Simulation summary

B2 Mg1 Ru2 (P4/mbm), Cu(Ru) defect, 1 in every 12 substituted by HSEsol => DOS near EF (about ±0.4 eV) 0.180 states/eV per atom
Zr8In2C3N3 (P-3m1), neutral Zr vacancy (next to 6 N), 48-atom cell by MS-PBEl => DOS near EF (about ±0.4 eV) 0.303 states/eV per atom
Hf1 Pt1 Te8 Zr2 (P3m1) by GAM => DOS near EF (about ±0.4 eV) 0.284 states/eV per atom
Co2 Si2 Y1 (I4/mmm), V(Co)× defect, 25-atom host supercell by optB88-vdW => DOS near EF (about ±0.4 eV) 0.588 states/eV per atom